{"formula": "the transition state of the gas-phase protolysis Ti(CH3)Cl3 + (CH3)2NNH2 → Ti(CH3N(CH3)NH)(CH3)Cl2 + HCl", "case": "singlet path", "xc": "ωB97X-D3(BJ)", "length of the developing hydrogen–chlorine bond [Å]": 1.78, "H–Cl Mayer bond order (forming bond)": 0.41}
{"formula": "an intermediate of the gas-phase protolysis SiCl(NH2)3 + NH3 → Si(NH2)4 + HCl", "case": "singlet, whose only reacting bonds are the old H-N and the new Si-N", "xc": "ωB97X-D3(BJ)", "separation of the hydrogen and chlorine atoms between which the reaction forms a bond [Å]": 1.80, "MBO(H–Cl) for the bond formed during the reaction": 0.40}
{"formula": "activated complex in the gas-phase protolytic reaction between WOClI3 and HI that yields WOI4 and HCl", "case": "singlet reaction channel", "xc": "ωB97X-D3(BJ)", "length of the developing hydrogen–chlorine bond [Å]": 1.85, "H–Cl Mayer bond order (forming bond)": 0.20}
{"formula": "RC for the gas-phase protolysis VOCl3 + (CH3)3CNH2 → VO((CH3)3CNH)Cl2 + HCl", "case": "singlet spin state", "xc": "ωB97X-D3(BJ)", "separation of the hydrogen and chlorine atoms between which the reaction forms a bond [Å]": 2.44, "MBO(H–Cl) for the bond formed during the reaction": 0.04}
{"formula": "activated complex in the gas-phase protolytic reaction between CoCl2 and HCOOH that yields Co(HCOO)Cl and HCl", "case": "quartet state", "xc": "ωB97X-D3(BJ)", "length of the developing hydrogen–chlorine bond [Å]": 1.35, "H–Cl Mayer bond order (forming bond)": 0.80}
{"formula": "the reactant complex of the gas-phase protolysis W(OH)Cl4 + H2O → W(OH)2Cl3 + HCl", "case": "doublet", "xc": "ωB97X-D3(BJ)", "separation of the hydrogen and chlorine atoms between which the reaction forms a bond [Å]": 2.62, "MBO(H–Cl) for the bond formed during the reaction": 0.00}
{"formula": "the transition state of the gas-phase protolysis MoCl4 + H2O2 → Mo(OOH)Cl3 + HCl", "case": "triplet path", "xc": "ωB97X-D3(BJ)", "length of the developing hydrogen–chlorine bond [Å]": 1.49, "H–Cl Mayer bond order (forming bond)": 0.58}
{"formula": "the transition state of the gas-phase protolysis Ru(OH)2Cl2 + H2O → Ru(OH)3Cl + HCl", "case": "singlet path", "xc": "ωB97X-D3(BJ)", "length of the developing hydrogen–chlorine bond [Å]": 1.55, "H–Cl Mayer bond order (forming bond)": 0.54}
{"formula": "activated complex in the gas-phase protolytic reaction between MoCl2F3 and HF that yields MoClF4 and HCl", "case": "reaction path with spin multiplicity 2", "xc": "ωB97X-D3(BJ)", "length of the developing hydrogen–chlorine bond [Å]": 1.50, "H–Cl Mayer bond order (forming bond)": 0.56}
{"formula": "activated complex in the gas-phase protolytic reaction between MoCl3I and HI that yields MoCl2I2 and HCl", "case": "triplet pathway", "xc": "ωB97X-D3(BJ)", "length of the developing hydrogen–chlorine bond [Å]": 1.38, "H–Cl Mayer bond order (forming bond)": 0.71}
{"formula": "entrance-channel complex of the gas-phase TiCl4 + CH3SH → Ti(CH3S)Cl3 + HCl protolysis", "case": "singlet spin state", "xc": "ωB97X-D3(BJ)", "separation of the hydrogen and chlorine atoms between which the reaction forms a bond [Å]": 3.18, "MBO(H–Cl) for the bond formed during the reaction": 0.00}
{"formula": "the reactant complex of the gas-phase silylation YCl3 + SiHCl3 → Y(SiCl3)Cl2 + HCl", "case": "singlet", "xc": "ωB97X-D3(BJ)", "separation of the hydrogen and chlorine atoms between which the reaction forms a bond [Å]": 3.07, "MBO(H–Cl) for the bond formed during the reaction": 0.00}
{"formula": "the transition state of the gas-phase protolysis SnCl4 + CH3C(O)OH → Sn(CH3C(O)O)Cl3 + HCl", "case": "singlet path", "xc": "ωB97X-D3(BJ)", "length of the developing hydrogen–chlorine bond [Å]": 1.32, "H–Cl Mayer bond order (forming bond)": 0.86}
{"formula": "pre-reaction adduct of WO2Cl2 and CH3C(O)OH on the gas-phase protolysis path yielding WO2(CH3C(O)O)Cl + HCl", "case": "singlet spin state", "xc": "ωB97X-D3(BJ)", "separation of the hydrogen and chlorine atoms between which the reaction forms a bond [Å]": 4.33, "MBO(H–Cl) for the bond formed during the reaction": 0.00}
{"formula": "the reactant complex of the gas-phase protolysis CoCl2 + HN(CH3)2 → Co(N(CH3)2)Cl + HCl", "case": "quartet", "xc": "ωB97X-D3(BJ)", "separation of the hydrogen and chlorine atoms between which the reaction forms a bond [Å]": 3.04, "MBO(H–Cl) for the bond formed during the reaction": 0.00}
{"formula": "reactant complex of the protolysis reaction NiCl2 + CH3CH(CH3)OH → Ni(CH3CH(CH3)O)Cl + HCl in the gas phase", "case": "triplet multiplicity", "xc": "ωB97X-D3(BJ)", "separation of the hydrogen and chlorine atoms between which the reaction forms a bond [Å]": 2.75, "MBO(H–Cl) for the bond formed during the reaction": 0.03}